Within r2SCAN+U shifted to the HSE06 gap, CsF6MoSr (Imma, orthorhombic) is found to have a lowest photon energy with direct absorption coefficient α_dir ≥ 1 μm⁻¹ of 6.55 eV, a calculated excess of the optical onset over the energy gap of 2.87 eV, a lowest photon energy with direct absorption coefficient α_dir ≥ 10 μm⁻¹ of 7.73 eV, a direct-transition absorption coefficient α(589 nm) of 0.00 per μm and an ideal solar conversion efficiency of a 0.5 micron thick PV cell without phonon-assisted absorption of 0.0 %.